Task: estimate the HSE06 hybrid DFT result for a Cl substitutional on S (Cl_S) in a sheet of S1 Se1 Sn1 (dopant: Cl, 14.3%) (remark: doubtful).
Answer: net spin moment of the cell 1 μB

Task: estimate the GGA-PBE result for an Au substitutional on Zn (Au_Zn) in ordered Mg0.5Zn0.5O (R-3m) (biaxially strained by -1.5% in the (0001) plane ({111} in cubic notation), 25% replaced by gold).
Answer: net spin moment of the cell 0.974 μB and largest spin moment on one atom 0.472 μB

Q: What does GGA-PBEsol give for a neutral Mg vacancy (next to 4 S) in Mg2Zn3S4Se (Cm) (30-atom cell) (remark: doubtful: the moment doesn't fit the electron count, so bands are partly filled on this k-mesh)?
A: The net spin moment of the cell is 1.667 μB and the largest spin moment on one atom is 0.206 μB.

Q: What does GGA-PBEsol give for a neutral Si-on-N antisite (Si_N) in willemite-II Si3N4 (28-atom supercell)?
A: The net spin moment of the cell is 1 μB and the largest spin moment on one atom is 0.231 μB.

Task: estimate the DFT-LDA result for a neutral vacant As site (Va_As) (site 1 of 6) in Al1 As6 Ga4 In1 (P3m1) (36-atom supercell) (remark: doubtful).
Answer: net spin moment of the cell 0.245 μB and largest spin moment on one atom 0.046 μB

Task: estimate the r2SCAN+D3(BJ) result for an O substitutional on F (O_F) in griceite (LiF) (1 out of 27).
Answer: net spin moment of the cell 1 μB and largest spin moment on one atom 0.760 μB

Task: estimate the GGA-PBE result for a neutral Hf vacancy (site 2 of 2) in Hf3ZrO8 (P2/m) (24-atom cell).
Answer: net spin moment of the cell 3.985 μB

Task: estimate the r2SCAN+D4 result for a neutral vacant Zn site (Va_Zn) in As1 Ba1 F1 Zn1 (P4/nmm) (32-atom supercell) (remark: doubtful: the moment doesn't fit the electron count, so bands are partly filled on this k-mesh).
Answer: net spin moment of the cell 0.667 μB and largest spin moment on one atom 0.083 μB

Q: What does GGA-PBEsol give for a neutral vacant Zn site (Va_Zn) in double perovskite Ba2ZnMoO6 (40-atom supercell) (remark: doubtful: the moment doesn't fit the electron count, so bands are partly filled on this k-mesh)?
A: The net spin moment of the cell is 0.743 μB and the largest spin moment on one atom is 0.077 μB.

Task: estimate the AM05 result for Y substituting for Sr (site 1 of 2) in Ba2Sr2MoRuO8 (C2) (1 in 6).
Answer: net spin moment of the cell 1.001 μB and largest spin moment on one atom 0.455 μB

Q: What does r2SCAN+rVV10 give for an Al substitutional on Mo (Al_Mo) (site 4 of 4) in ordered MoSSe0.5Te0.5 (P3m1) (1 out of 12) (remark: doubtful)?
A: The net spin moment of the cell is 0.125 μB and the largest spin moment on one atom is 0.147 μB.

Q: What does r2SCAN meta-GGA give for an Al substitutional on Ge (Al_Ge) (next to 3 Ge and 1 Si) in Ge1 Si1 Sn1 (P3m1) (1 out of 12) (remark: doubtful)?
A: The net spin moment of the cell is 0.008 μB and the largest spin moment on one atom is 0.000 μB.